## SnGeO4 (P21/c), neutral antisite Ge on the Sn sublattice (Ge_Sn), supercell size: 24 atoms, reference: pure elements
GGA-PBE results
formation enthalpy: 0.89 eV

## In3GaTe2Se2 (P3m1), neutral Se monovacancy (V_Se) (next to 3 In), supercell size: 32 atoms, reference: pure elements
DFT-LDA results
remark: doubtful: it includes the strain energy of another functional's geometry
formation enthalpy: 2.68 eV

## α-tin selenide (Pnma), neutral Se monovacancy (V_Se), Se-rich limit, 32-atom supercell
rVV10 results
formation enthalpy: 2.08 eV

## Al5P4As (R3m), neutral P monovacancy (V_P) (site 1 of 4), supercell size: 30 atoms, reference: pure elements
PBEsol+D3 results
remark: doubtful: it includes the strain energy of another functional's geometry
formation enthalpy: 4.23 eV

## Ag5CuSn2 (Pmm2), neutral Sn monovacancy (V_Sn) (site 1 of 2), supercell size: 32 atoms, reference: pure elements
GGA-PBE results
formation enthalpy: 1.11 eV

## Ti2HfCN2 (Imm2), neutral antisite Ti on the Hf sublattice (Ti_Hf), supercell size: 30 atoms, reference: pure elements
MACE-MPA-0 (machine-learned potential) results
formation enthalpy: 0.19 eV

## Nb6AlGa (Pm-3), neutral Al vacancy, 32-atom cell, from the pure elements
AM05 results
remark: doubtful: it includes the strain energy of another functional's geometry
formation enthalpy: 4.18 eV

## WMoS4 (P-6m2), neutral Mo vacancy, 24-atom cell, from the pure elements
r2SCAN meta-GGA results
remark: doubtful: it includes the strain energy of another functional's geometry
formation enthalpy: 7.02 eV

## TaWN2 (Pmm2), neutral Ta monovacancy (V_Ta) (site 1 of 2), supercell size: 24 atoms, reference: pure elements
GGA-PBE results
formation enthalpy: 0.48 eV

## GaAl2As3 (Imm2), neutral Li interstitial, 30-atom cell, from the pure elements
LAK results
remark: doubtful: it includes the strain energy of another functional's geometry
formation enthalpy: 1.08 eV

## cubic perovskite barium zirconate, neutral O monovacancy (V_O), supercell size: 40 atoms, reference: pure elements
GGA-PBE results
remark: doubtful
formation enthalpy: 6.44 eV

## TiCoGe (P31m), neutral B in an interstitial position (B_i), supercell size: 27 atoms, reference: pure elements
GGA-PBE results
formation enthalpy: 1.55 eV

## AuGaGeSe4 (I-4), neutral antisite Ge on the Se sublattice (Ge_Se), supercell size: 35 atoms, reference: pure elements
GGA-PBE results
formation enthalpy: 1.51 eV

## In4Ga3AlN8 (Cm), neutral N monovacancy (V_N) (site 2 of 8), supercell size: 32 atoms, reference: pure elements
r2SCAN meta-GGA results
remark: doubtful: it includes the strain energy of another functional's geometry
formation enthalpy: 1.52 eV

## NaAlSi (P4/nmm), neutral O in an interstitial position (O_i), supercell size: 24 atoms, reference: pure elements
DFT-LDA results
remark: doubtful: it includes the strain energy of another functional's geometry
formation enthalpy: -3.87 eV

## CdMg4S5 (Cm), neutral Mg vacancy (site 2 of 4), 30-atom cell, from the pure elements
DFT-LDA results
remark: doubtful: it includes the strain energy of another functional's geometry
formation enthalpy: 6.42 eV

## LiPtIn2 (Fm-3m), neutral Li monovacancy (V_Li), supercell size: 32 atoms, reference: pure elements
GGA-PBE results
formation enthalpy: 0.32 eV

## RuCuAl4 (I422), neutral C in an interstitial position (C_i), supercell size: 24 atoms, reference: pure elements
GGA-PBE results
remark: doubtful: it includes the strain energy of another functional's geometry
formation enthalpy: 0.79 eV

## CsCl-type SiRu (Pm-3m), neutral C in an interstitial position (C_i), Ru-rich limit, 32-atom supercell
GGA-PBE results
remark: doubtful: it includes the strain energy of another functional's geometry
formation enthalpy: 4.07 eV

## SnMo3S8 (P-6m2), neutral antisite Sn on the S sublattice (Sn_S) (site 3 of 4), supercell size: 36 atoms, reference: pure elements
PBE+D3(BJ) results
formation enthalpy: 2.85 eV

## MgZnSe2 (P3m1), neutral native Zn interstitial (Zn_i), supercell size: 36 atoms, reference: pure elements
GGA-PBE results
remark: doubtful: it includes the strain energy of another functional's geometry
formation enthalpy: 2.45 eV

## Hf2TiWSi8 (C222), neutral Si vacancy (next to 2 Hf, 9 Si, 2 Ti and 1 W), 24-atom cell, from the pure elements
GGA-PBE results
formation enthalpy: 1.49 eV

## ScInN2 (R-3m), neutral Sc monovacancy (V_Sc), supercell size: 28 atoms, reference: pure elements
SevenNet-0 (machine-learned potential) results
formation enthalpy: 5.77 eV

## CdHg2SeTe2 (P3m1), neutral Cd monovacancy (V_Cd), supercell size: 24 atoms, reference: pure elements
r2SCAN meta-GGA results
formation enthalpy: 2.64 eV

## In4GaP3As2 (Cm), neutral P-on-As antisite (site 2 of 2), 30-atom cell, from the pure elements
PBE+D4 results
remark: doubtful: it includes the strain energy of another functional's geometry
formation enthalpy: -0.10 eV

## Al3InN4 (Pm-3m), neutral Al monovacancy (V_Al), supercell size: 32 atoms, reference: pure elements
revTPSS results
remark: doubtful: it includes the strain energy of another functional's geometry
formation enthalpy: 5.10 eV

## beta-gallium(III) selenide, neutral Se monovacancy (V_Se) (site 2 of 3), Ga-rich limit, 30-atom supercell
PET-OMat-S (machine-learned potential) results
formation enthalpy: 0.44 eV

## MgZn2O3 (P3m1), neutral H in an interstitial position (H_i), supercell size: 36 atoms, reference: pure elements
SevenNet-0 (machine-learned potential) results
formation enthalpy: 1.12 eV

## Ta2NbIr (Fm-3m), neutral Ir monovacancy (V_Ir), supercell size: 32 atoms, reference: pure elements
r2SCAN+rVV10 results
remark: doubtful: it includes the strain energy of another functional's geometry
formation enthalpy: 5.31 eV

## cubic trivanadium silicide, neutral antisite Si on the vanadium sublattice (Si_V), Si-rich limit, 32-atom supercell
r2SCAN meta-GGA results
formation enthalpy: -0.75 eV

## Mg2AlNbO6 (R3), neutral Al vacancy, 40-atom cell, from the pure elements
GGA-PBEsol results
remark: doubtful: it includes the strain energy of another functional's geometry
formation enthalpy: 11.92 eV

## MgCu2-type SrAl2, neutral Sr monovacancy (V_Sr), Sr-rich limit, 48-atom supercell
LAK results
remark: doubtful: it includes the strain energy of another functional's geometry
formation enthalpy: 1.83 eV